## HfIn<sub>2</sub>Ga (space group I-4m2), on the lattice of HfIn2Al
DFT-HSE06 results
N(E) within ~0.2 eV of E<sub>F</sub>: 0.266 states/eV per atom
mean carrier speed at the Fermi energy: 8.602 10⁵ m/s